Simulation summary

individual Sn atom on a free-standing 1H-WSe$_{2}$ monolayer in which O occupies one Se site of the upper Se plane, relaxed adsorption geometry, approach from above by r2SCAN+rVV10 → Bader charge of Sn 0.40 e, Hirshfeld moment of Sn 1.19 μB, net spin moment 2 μB, shortest Sn-O distance 2.28 Å
cassiterite (tin(IV) oxide), $\mathrm{V_{O}}$, charge 0, atom: Sn with 5 O at 2.06 to 2.07 Å, 2.0 Å from the defect by r2SCAN meta-GGA (remark: the vacancy's electrons may be shared out unevenly) → Bader charge of Sn (ground state) 2.22 e, change in the Bader charge of Sn (from the perfect crystal) -0.36 e
low-cristobalite SiO$_{2}$ (101) facet terminated by single silanols at 4.9/nm², Sn atom (in C6H18N3O3Sn; bonded to 3 N, and to O of the surface) of the adsorbed product of the step O-Sn(NMe2)3* + O3 → O-Sn(NMe2)2(NMeCH2-OOOH)* (earlier: Sn(NMe2)4 binds at O-H and loses NMe2 as HNMe2), coverage 0.61 × 10¹⁴ cm⁻² by r2SCAN on r2SCAN+rVV10 geometries (remark: the product may have lower forms) → Bader charge of Sn (ground state) 2.17 e, Bader charge of Sn (with the core hole, counting its charge) 2.39 e, adsorbate's gain of Bader electrons with the core hole (which overstates the charge transfer) 0.17
GaSb (gallium(III) antimonide) (F$\bar{4}$3m), Sn solute atom at an Ga lattice site, coherent TB on (111),, twinned by rotation, not reflection, net charge +1 by r2SCAN meta-GGA → Bader charge of Sn (on the site nearest the fault plane) 0.36 e, distance from Sn to its nearest atom (on the site nearest the fault plane) 2.815 Å, Bader charge of Sn (far from the fault) 0.37 e, distance from Sn to its nearest atom (far from the fault) 2.812 Å
Ge (germanium), $\mathrm{Sn_{Ge}}$-$\mathrm{N_{Ge}}$, at the measured lattice, charge +1, atom: Sn with 1 N at 2.29 Å and 3 Ge at 2.63 to 2.64 Å, part of the defect by r2SCAN meta-GGA → Bader charge of Sn (ground state) 0.64 e